Computed values

At the vdW-DF-C09 level, RbCl2F (space group P4/mmm) (remark: doubtful) shows a hole eff. mass (directional harmonic avg.) of 2.230 mₑ.
At the rVV10 level, LaFI2 (space group P6_3/mmc) shows a hole eff. mass (directional harmonic avg.) of 0.758 mₑ, a Voigt–Reuss–Hill shear modulus of 14.34 GPa, a modulus of elasticity (Hill average) of 36.97 GPa, a c11 of 75.25 GPa and a c12 of 33.27 GPa.
At the DFT (LDA) level, TiInNaF6 (space group P312) shows a hole eff. mass (directional harmonic avg.) of 1.370 mₑ.
According to r2SCAN+D3(BJ)-ATM, ZrY2MgN4 (space group I-42m) has a hole eff. mass (directional harmonic avg.) of 1.433 mₑ.
According to DFT-r2SCAN, PbGeSi2O8 (space group Immm) has a hole eff. mass (directional harmonic avg.) of 1.452 mₑ.
According to r2SCAN+D3(BJ)-ATM, LuFrO2 (space group P6_3/mmc) has a hole eff. mass (directional harmonic avg.) of 0.914 mₑ.
At the DFT-r2SCAN level, AlGa2P2As (space group Cm) shows a hole eff. mass (directional harmonic avg.) of 0.241 mₑ, a Voigt–Reuss–Hill shear modulus of 52.39 GPa, a modulus of elasticity (Hill average) of 130.1 GPa, an isotropic Poisson ratio (VRH) of 0.242 and a hardness (Vickers, empirical estimate) of 7.911 GPa.
At the DFT-r2SCAN level, HgCd3Mg2S6 (space group P3m1) shows a hole eff. mass (directional harmonic avg.) of 0.445 mₑ.